crystal & case & theory & remark & dissociation energy at 0 K [eV] \\
\hline
gas-phase dissociation HSCH2CH2SH⁻ (in loosely held pieces) → HSCHCH2SH⁻ (as loosely held pieces) + H & parent molecule: 1,2-ethanedithiol & ωB97M-V//ωB97X-D3(BJ) & not checked against measurements; the ion is at best metastable & 1.28 \\
unimolecular decomposition AsH$_{2}$⁻ → H⁻ + AsH in vacuum & - & ωB97M-V//ωB97X-D3(BJ) & not checked against measurements & 3.36 \\
the gas-phase dissociation BiF2⁺ → BiF + F⁺ & - & ωB97M-V//ωB97X-D3(BJ) & not checked against measurements & 12.50 \\
gas-phase dissociation MoMeF2⁺ → MoF2⁺ + CH3 & - & ωB97M-V//ωB97X-D3(BJ) & not checked against measurements & 2.83 \\
the gas-phase dissociation Cd(OH)⁺ → Cd⁺ + OH & - & ωB97M-V//ωB97X-D3(BJ) & not checked against measurements & 1.94 \\
unimolecular decomposition GeOBr⁻ → Br⁻ + GeO in vacuum & - & ωB97M-V//ωB97X-D3(BJ) & not checked against measurements & 1.12 \\
gas-phase dissociation InH2Me⁻ → InH2 + CH3⁻ & - & ωB97M-V//ωB97X-D3(BJ) & not checked against measurements & 3.08 \\
gas-phase dissociation PH2(NCO)⁻ (in loosely held pieces) → PH2 + NCO⁻ & - & ωB97M-V//ωB97X-D3(BJ) & not checked against measurements & 0.33 \\
the gas-phase dissociation WBr5⁻ → WBr4 + Br⁻ & - & ωB97M-V//ωB97X-D3(BJ) & not checked against measurements & 2.30 \\
Fe(CO)$_{2}$⁺ + CO dissociation channel of isolated Fe(CO)$_{3}$⁺ & - & ωB97M-V//ωB97X-D3(BJ) & not checked against measurements; unsure, as CCSD(T) disagrees & 0.79 \\
gas-phase dissociation GaH(OMe)2⁺ (rearranged) → GaH(OMe)⁺ + OCH3 & - & ωB97M-V//ωB97X-D3(BJ) & not checked against measurements & 2.04 \\
the gas-phase dissociation AlCl(NHtBu)⁻ → AlCl⁻ + NHtBu & - & ωB97M-V//ωB97X-D3(BJ) & not checked against measurements & 3.84 \\
gas-phase dissociation SnMe(SiH3)⁻ → SnMe + SiH3⁻ & - & ωB97M-V//ωB97X-D3(BJ) & not checked against measurements & 2.10 \\
dissociation of BH⁺ in vacuum into a neutral boron atom and a singly charged hydrogen cation & - & ωB97M-V//ωB97X-D3(BJ) & not checked against measurements & 7.25 \\
gas-phase dissociation NiCp(allyl)⁻ → NiCp⁻ + allyl & - & ωB97M-V//ωB97X-D3(BJ) & not checked against measurements; a ground state's spin is unsure & 2.69 \\
gas-phase dissociation GeMe2⁻ → GeMe + CH3⁻ & - & ωB97M-V//ωB97X-D3(BJ) & not checked against measurements & 3.14 \\
the gas-phase dissociation IrOI2⁺ → IrOI⁺ + I & - & ωB97M-V//ωB97X-D3(BJ) & not checked against measurements; includes a large, rough spin-orbit shift; unsure, as CCSD(T) disagrees; a ground state's spin is unsure; spin-contaminated & 2.42 \\
breakup of the free LaCl$_{2}$(NCO)⁻ ion into separated LaCl$_{2}$ and NCO⁻ fragments & - & ωB97M-V//ωB97X-D3(BJ) & not checked against measurements & 3.23 \\
the gas-phase dissociation GaH3(CO)⁺ → GaH2(CO) + H⁺ & - & ωB97M-V//ωB97X-D3(BJ) & not checked against measurements & 6.89 \\
the gas-phase dissociation SeH(iPr)⁺ → Se(iPr) + H⁺ & - & ωB97M-V//ωB97X-D3(BJ) & not checked against measurements & 8.03 \\
the gas-phase dissociation SiCl3(StBu)⁺ → SiCl3⁺ + StBu & - & ωB97M-V//ωB97X-D3(BJ) & not checked against measurements & 2.54 \\
gas-phase dissociation LaCl3(OMe2)⁻ → LaCl2(OMe2)⁻ + Cl & - & ωB97M-V//ωB97X-D3(BJ) & not checked against measurements & 5.53 \\
the gas-phase dissociation Ni(OAc)2⁺ → Ni(OAc)⁺ + OAc & - & ωB97M-V//ωB97X-D3(BJ) & not checked against measurements & 3.09 \\
the gas-phase dissociation Zn(OAc)2⁻ → Zn(OAc) + OAc⁻ & - & ωB97M-V//ωB97X-D3(BJ) & not checked against measurements & 1.71 \\
gas-phase dissociation Fe(allyl)⁻ → Fe⁻ + allyl & - & ωB97M-V//ωB97X-D3(BJ) & not checked against measurements; unsure, as CCSD(T) disagrees & 1.89 \\
unimolecular decomposition OsOCl$_{4}$⁻ → O⁻ + OsCl$_{4}$ in vacuum & - & ωB97M-V//ωB97X-D3(BJ) & not checked against measurements; a ground state's spin is unsure & 6.98 \\
gas-phase dissociation TaCl5(SMe2)⁻ → TaCl4(SMe2) + Cl⁻ & - & ωB97M-V//ωB97X-D3(BJ) & not checked against measurements & 2.42 \\
TaCl$_{4}$⁺ + NSi$_{2}$H$_{6}$ dissociation channel of isolated TaCl$_{4}$(NSi$_{2}$H$_{6}$)⁺ & - & ωB97M-V//ωB97X-D3(BJ) & not checked against measurements & 1.72 \\
gas-phase dissociation InMe3(NHMe2)⁺ → InMe2(NHMe2)⁺ + CH3 & - & ωB97M-V//ωB97X-D3(BJ) & not checked against measurements & 0.40 \\
gas-phase dissociation InMe(SiH3)⁻ → In(SiH3) + CH3⁻ & - & ωB97M-V//ωB97X-D3(BJ) & not checked against measurements & 2.86 \\
dissociation of CrOF$_{2}$⁻ into CrF$_{2}$⁻ and O in the gas phase & - & ωB97M-V//ωB97X-D3(BJ) & not checked against measurements; unsure, as CCSD(T) disagrees & 5.50 \\
the gas-phase dissociation GeMe(NH2)2⁻ → GeMe(NH2) + NH2⁻ & - & ωB97M-V//ωB97X-D3(BJ) & not checked against measurements & 2.55 \\